Computed values

formula; space group; case; method; remark; result
In₂AlPAs₂; P3m1; V_In (q = 0) (site 3 of 4), 48 atoms per supercell; mBEEF; doubtful: a missing or small moment may come from starting with too little spin, or none; calculated HOMO-LUMO gap 0.000 eV
MnBi2GeS6; R3; Mg substituting for Bi (site 1 of 2), 1 in 6; r2SCAN; "not the ground state; doubtful: the moment doesn't fit the electron count, so bands are partly filled on this k-mesh"; "net spin magnetisation per cell 10.25 Bohr magnetons; largest single-site spin moment (m_max) 4.117 Bohr magnetons"
PbSnS₂(101̄0) surface; P3̄m1; slab thickness = 11.9 Å; r2SCAN+rVV10+SOC; doubtful: it includes the strain energy of another functional's geometry; specific surface energy 0.3 J m-2
SrCaGe; P4/nmm; (100) surface, 17.1 Å film; HSE06; -; calculated Eg (direct) 0.626 eV
YScPd₄Sn₂(112̄0) surface; R3̄m; slab thickness = 11.6 Å; HSE06; -; calculated band gap Eg 0.0 eV
Fe4Ni3; R3m; -; EAM (force field); -; bulk modulus B0 167 GPa
PtPd₄Bi; C2/m; -; rev-vdW-DF2; -; electronic density of states near the Fermi level (within about 0.2 eV) 0.682 states/eV per atom
Li2ReI6; P-31m; -; LDA; "not the ground state; doubtful: it includes the strain energy of another functional's geometry"; ΔHf -0.8 eV per atom